First-principles data

Within B2GP-PLYP-D3(BJ)//ωB97X-D3(BJ), the gas-phase dissociative ionization e⁻ + CrO2(OH)(OiPr) → CrO(OH)(OiPr) + O⁺ + 2 e⁻ (remark: not checked against measurements; the double hybrid and the other functionals disagree; spin-contaminated) is found to have a minimum energy thermochemically required for the reaction at 0 K of 19.83 eV.
Within r²SCAN on r²SCAN+rVV10 geometries, a C atom (bonded to H, N and C; one of 2 alike) of intact adsorbed pyridine on hydroxyl-covered α-Al2O3(0001) bearing 5.1 bridging and 5.1 terminal OH per nm² (adsorption density 0.73 nm⁻²) (remark: a bond of the surface opens) is found to have a Bader effective charge of carbon in the ground state of 0.44 e, a final-state Bader charge of C, including the core-hole charge of -0.70 e and a ΔN_Bader of the adsorbate (core-hole state minus ground state, overestimates charge transfer) of 0.13.
Within transition-state theory on rev-vdW-DF2//r²SCAN+rVV10, the etch step (*C)3Si• + NF3(g) → (*C)3SiF + NF2(g) (the dangling bond taking F from NF3) on 4H-SiC(0001):H (1 H per top Si) (0.98 nm² surface cell) (remark: r2SCAN+rVV10 missed its lab check on barriers; on the hexagonally stacked one of this polytype's two terraces; semilocal DFT tends to lower or remove radicals' barriers) is found to have a log10 of the elementary-step rate per free surface site in s⁻¹ from the gas at p = 1 Torr and T = 25 °C of 4.2, a log10 of the elementary-step rate per free surface site in s⁻¹ from the gas at p = 1 Torr and T = 250 °C of 3.6 and a log10 of the elementary-step rate per free surface site in s⁻¹ from the gas at p = 1 Torr and T = 600 °C of 3.6.
Within r²SCAN+rVV10, the reaction Si-OH + H2S → Si-SH + H2O of one molecule with one Si-OH bond in SiO2 (amorphous, Si:OH = 6:1, model formula Si36O75H6) (at one 1.61 Å bond picked as typical, with the attacked Si bonded to 4 O, and the leaving O to 1 H and 1 Si at an angle of 120° to the bond, at the transition state) (remark: the glass is a bond-switching model) is found to have an imaginary frequency (rest of the glass fixed) of 914 cm^-1, a leaving-group distance d(Si–O_lg) at the attacked Si of 1.88 angstrom, an internuclear distance r between the attacked silicon and the sulfur of the attacking molecule of 2.34 angstrom, an internuclear distance r from the transferred H to the S of the attacking molecule of 1.52 angstrom and a distance between the leaving-group oxygen and the transferring hydrogen of 1.35 angstrom.